First-principles data

crystal  system  functional  remark  quadrupole coupling C_Q of ¹⁷O [MHz]
low-density amorphous InGaZnO4 (5.24 g/cm³)  O atom (bonded to 2 Ga and 1 Zn; 3.88 Å from the defect) at an O vacancy holding one H (charge +1; as H on metal; the missing O was bonded to 2 Ga and 1 Zn; nearest metals Ga at 1.7 Å, Ga at 1.8 Å, Zn at 3.4 Å, Ga at 3.9 Å and In at 3.9 Å)  LAK on r2SCAN geometries  such values missed their lab check; a learned potential made the glass  4.96